Simulation summary

| Formula | Case | Method | Remark | W 4f7/2 core-level binding energy relative to E$_{F}$ (calibrated against one experimental peak) [eV] | W 4f7/2 core-level shift with respect to the substrate line [eV] |
|---|---|---|---|---|---|
| pristine W(110) | surface W atom (bonded to 10 W, and to O, C and W of the adsorbate; 0.2 Å above the adsorbate-free surface's top heavy atom) beside the adsorbed product of the step W(CO)6 → W(CO)5* + CO*, coverage 0.88 per nm² | PBEsol ΔSCF on r2SCAN+rVV10 geometries | its lab check passed, but had no case like this; the product may have lower forms | 31.43 | 0.04 |